First-principles data

PBEsol gives MnZnO2 in P3m1 (uniaxial strain ε = -0.8% along [1-100]) (remark: not the ground state) an electronic density of states near the Fermi level (within about 0.2 eV) of 0.107 states/eV per atom, a spin polarization around the Fermi energy of 78.92 %, a largest atomic spin magnetic moment of 4.353 μB, an elastic strain energy of 0.250 meV atom⁻¹ and a uniaxial stress (tension positive) of -0.690 GPa.
r2SCAN+rVV10 predicts that Hg4SeSTe2 in P4/mmm has an electronic density of states near the Fermi level (within about 0.2 eV) of 0.500 states/eV per atom.
LDA predicts that Ag3Sb in Pm-3m (at 15 GPa) has an electronic density of states near the Fermi level (within about 0.2 eV) of 0.266 states/eV per atom.
MS2 gives LaB6 in Pm-3m (-1.5% biaxial strain in the (001) plane) an electronic density of states near the Fermi level (within about 0.2 eV) of 0.122 states/eV per atom.
PBEsol gives In2Ga2SbBi3 in Pm (-2.4% equibiaxial strain in (001)) (remark: doubtful) an electronic density of states near the Fermi level (within about 0.2 eV) of 0.338 states/eV per atom.
LDA gives Fe4Co3Pt in P4/mmm an electronic density of states near the Fermi level (within about 0.2 eV) of 0.852 states/eV per atom, a spin polarization around the Fermi energy of -54.83 % and a largest atomic spin magnetic moment of 2.679 μB.
PBE gives AuAg2Bi2 in Cmce (at 1 gigapascals) an electronic density of states near the Fermi level (within about 0.2 eV) of 0.422 states/eV per atom.
r2SCAN gives rocksalt CdTe (at the lattice parameters of HgTe) an electronic density of states near the Fermi level (within about 0.2 eV) of 0.339 states/eV per atom, a Fermi-surface average of vF of 5.083 10⁵ m/s, a G_VRH of 22.24 GPa, a modulus of elasticity (Hill average) of 58.55 GPa, an elastic stiffness constant C11 of 89.41 GPa and an elastic stiffness constant C12 of 34.87 GPa. When unstrained CdTe (F-43m) is measured, the shear modulus is 13.9 GPa (polycrystal). When unstrained CdTe (zincblende, F-43m) is measured, the Young's modulus is 37 GPa.
PBE predicts that TiSi in Cmmm ((010) in-plane biaxial strain of +1.6%, no out-of-plane cell relaxation) has an electronic density of states near the Fermi level (within about 0.2 eV) of 0.566 states/eV per atom, an elastic strain energy of 7.462 meV atom⁻¹ and an average in-plane stress (tensile positive) of 4.994 GPa.
optB88-vdW predicts that CoCu in P3m1 (-1.5% equibiaxial strain in (0001)) has an electronic density of states near the Fermi level (within about 0.2 eV) of 0.730 states/eV per atom, a spin polarization around the Fermi energy of -53.02 %, a largest atomic spin magnetic moment of 1.545 μB, an elastic strain energy of 6.071 meV atom⁻¹ and an average in-plane stress (tensile positive) of -6.590 GPa.
PBE predicts that YPb2Ge2 in P-3m1 has an electronic density of states near the Fermi level (within about 0.2 eV) of 0.349 states/eV per atom, an isotropically averaged Drude plasma energy of 4.007 eV, a free-carrier plasma energy in the ab plane of 3.975 eV, a c-axis unscreened plasma energy of 4.072 eV, a mean ρ0 × λ over crystal directions of 22.12 10⁻¹⁶ Ω m² and a bulk resistivity × MFP, basal plane of 22.31 10⁻¹⁶ Ω m².
r2SCAN predicts that Nb2Se3 in P2_1/m (uniaxial strain ε = +1.2% along [100]) has an electronic density of states near the Fermi level (within about 0.2 eV) of 0.459 states/eV per atom.
PBE+D3(BJ) gives ZrReS3Te in P3m1 (+1.2% equibiaxial strain in (0001)) an electronic density of states near the Fermi level (within about 0.2 eV) of 0.795 states/eV per atom, an elastic strain energy of 1.959 meV atom⁻¹ and an average in-plane stress (tensile positive) of 1.672 GPa.
rev-vdW-DF2 gives CuTe in P6_3/mmc an electronic density of states near the Fermi level (within about 0.2 eV) of 0.489 states/eV per atom, a Fermi-surface average of vF of 7.560 10⁵ m/s, a G_VRH of 18.91 GPa, a modulus of elasticity (Hill average) of 52.55 GPa, a Poisson's ratio (Hill) of 0.389 and an isotropic aggregate VP of 3.677 km s⁻¹.
PBEsol gives Nb2AsP in Imm2 (-2.25% equibiaxial strain in (001)) an electronic density of states near the Fermi level (within about 0.2 eV) of 0.195 states/eV per atom, an elastic strain energy of 19.03 meV atom⁻¹ and an average in-plane stress (tensile positive) of -8.171 GPa.
RPBE predicts that NbTi2Si6 in C222 has an electronic density of states near the Fermi level (within about 0.2 eV) of 0.307 states/eV per atom.